Computed values

* 4H-SiC (space group P63mc), Nb on C's site, 4H polytype, quasi-cubic (k) C site, charge +2, 1 unpaired electron, Nb relaxed off the site, no free-carrier scattering, averaged over directions: HSE06 (partly with r²SCAN force constants) + T-matrix and Boltzmann transport (remark: the same calculation in r2SCAN missed its lab check on dopants that give free carriers; the defect's scattering is probably a little low; leaves out scattering by the defect's spin or reorientation; rough, as it's largely extrapolated to long waves; from a small supercell, whose images affect the defect strongly) lattice thermal conductivity at 300 K (1e21 defects/cm³) 51.6 W/(m K)
* gas-phase ion-pair formation e⁻ + Ge(OH)(OiPr) → Ge(OH)⁻ + OiPr⁺ (rearranged) + e⁻: r²SCAN-D4//ωB97X-D3(BJ) (remark: not checked against measurements) thermochemical threshold energy at 0 K 8.85 eV
* Au (space group Fm-3m), in shear on (110) along [1-10], other stresses relaxed: r²SCAN strain energy (at 17.5% shear strain) 11.2 meV/atom, strain energy (at 21% shear strain) 14.2 meV/atom, strain energy (at 24.5% shear strain) 16.8 meV/atom
* bare TiSi2 (C54) (001), reaction Ru(tmm)(CO)3 → Ru(CO)3* + tmm* (Ru(tmm)(CO)3 = tricarbonyl(trimethylenemethane)ruthenium), 1.57 nm² cell: r²SCAN+rVV10 (remark: not checked against measurements; the slab has a lower form) reaction energy (from the separated reactants to the adsorbed products) -4.21 eV
* a-Ga2O3, Ga atom (bonded to 5 O; 2.94 Å from the defect) at an O vacancy holding one H (charge -1; as H on metal; the missing O was bonded to 3 Ga; nearest metals Ga at 1.3 Å, Ga at 1.6 Å, Ga at 2.6 Å, Ga at 3.5 Å and Ga at 3.5 Å): LAK on r²SCAN geometries (remark: such values missed their lab check; a learned potential made the glass; metals trap two of the electrons, and in HSE06 such forms are almost never as stable as charge +1) quadrupole coupling C_Q of ⁷¹Ga -12.7 MHz
* gaseous BF3(NH3), name: amminetrifluoroboron: binary-encounter-Bethe (BEB) theory on Hartree-Fock orbitals with an ωB97M-V threshold (remark: not checked against measurements; its ionization threshold is unsure) total electron-impact ionization cross section at 15 eV 0.0759 Å², total electron-impact ionization cross section at 20 eV 0.687 Å², total electron-impact ionization cross section at 30 eV 2.86 Å², total electron-impact ionization cross section at 50 eV 5.34 Å², total electron-impact ionization cross section at 70 eV 6.42 Å², total electron-impact ionization cross section at 100 eV 6.92 Å²
* diamond cubic elemental silicon, interstitial Ti, net spin 3 μB at charge +1 and 2 μB at charge 0: r²SCAN (remark: this level is far from its measurements; from an extrapolated curve; such barriers missed their lab check, and real ones can be far lower) classical capture barrier from the configuration-coordinate curves (electron capture at charge +1) 0.02 eV
* 6-cation-layer α-Al2O3(11-20) slab (corundum, R-3c) in vacuum, indexed on a 4.8 × 4.8 × 13.0 Å cell, bare: r²SCAN+rVV10 (remark: not checked against measurements; the k-mesh can miss a band edge) ionisation energy (mean of both faces) 7.27 eV, electron affinity (mean of both faces) 3.23 eV, theoretical band gap (counting any surface states) 4.04 eV
* gas-phase reaction Zr(OH)2 → Zr(OH) + OH: a collision-limit estimate on PBE0-D3(BJ) (remark: not checked against measurements; a ground state's spin is unsure) log10 of an upper bound on the high-pressure rate constant in s⁻¹ (200 °C) -41.3, log10 of an upper bound on the high-pressure rate constant in s⁻¹ (300 °C) -31.1, log10 of an upper bound on the high-pressure rate constant in s⁻¹ (400 °C) -23.9
* the reaction Ru(acac)2* + O* → Ru(CH3C(O)CHC(CH2)O)(acac)* + OH* on Ru(10-15), acac: acetylacetonate: optB88-vdW//rev-vdW-DF2 (remark: this method puts whole depositions too far uphill) reaction energy (each species adsorbed separately) -0.26 eV
* HfO2 (Pca2₁), (111) film at +1% biaxial strain: r²SCAN+rVV10 mean Born effective charge of Hf 5.20 e, mean Born effective charge of O -2.60 e
* clean (010) face of orthorhombic NiSi (Pnma, shortest axis b), C atom (bonded to 3 H and In; one of 2 alike) of intact adsorbed InMe3, coverage 0.89 per nm²: r²SCAN ΔSCF on r²SCAN+rVV10 geometries (remark: its lab check passed, but had no case like this; the thin slab distorts; the surface is metastable, as it has a lower form; partly dissociated, with a bond stretched by over 18%; at best metastable, as a reacted form is lower) core-level C 1s binding energy (from the Fermi level, calibrated to one measured line) 283.27 eV
* InGaZnO4 quenched into the amorphous state at 3 K ps⁻¹, O atom (neighbours Ga at 1.87 Å (which has 4 O), In at 2.17 Å (5 O), In at 2.20 Å (5 O), Zn at 2.36 Å (4 O)), defect-free, quenched sample 3: HSE06 ΔSCF on r²SCAN geometries (remark: not checked against measurements; a learned potential made the glass) core-level O 1s binding-energy shift (relative to its element's mean in the defect-free film) -0.15 eV
* splitting of surface-bound AlCl into adsorbed aluminum and chlorine atoms on Rh(211): harmonic transition-state theory on rev-vdW-DF2 (remark: this method missed its lab check on barriers) log10 of the forward rate constant in s⁻¹ (200 °C) 7.9, log10 of the forward rate constant in s⁻¹ (300 °C) 8.6, log10 of the forward rate constant in s⁻¹ (400 °C) 9.2, log10 of the backward rate constant in s⁻¹ (300 °C, per site at unit coverages) 8.5, log10 of the reaction probability per collision from the gas (300 °C) 0.0
* gas-phase reaction Rh(EtCp)(CO)2 + H2 → RhH(CO)2 + EtCpH: transition-state theory on ωB97M-V//PBE0-D3(BJ) (remark: not checked against measurements; the saddle lies below the separated products; oxidative addition wasn't searched) log10 of the rate per molecule in s⁻¹ under 100 Pa of the co-reactant (200 °C) -13.3, log10 of the rate per molecule in s⁻¹ under 100 Pa of the co-reactant (300 °C) -10.3, log10 of the rate per molecule in s⁻¹ under 100 Pa of the co-reactant (400 °C) -8.2
* rhombohedral thallium monosulfide (space group No. 166), r2SCAN structure: GGA-PBEsol (remark: without dispersion, so weakly bound layers or chains may lie too far apart; it has a gap, or nearly one, in some functional, so may be no metal) ballistic conductance per area (across the (0001) plane) 0.0826 ×10¹⁵ S/m², ballistic conductance per area (across the (10-10) plane) 0.0410 ×10¹⁵ S/m², ballistic conductance per area (across the (11-20) plane) 0.0403 ×10¹⁵ S/m², ballistic conductance per area (across the (10-11) plane) 0.0416 ×10¹⁵ S/m²